1. CdHgZn2S4 [P3m1], -1% biaxial strain in the (0001) plane: r2SCAN meta-GGA strain normal to the (0001) plane 0.708 %
2. NiAs2O6 [P-31m], +2% biaxial strain in the (0001) plane: DFT (PBE) strain normal to the (0001) plane -1.265 %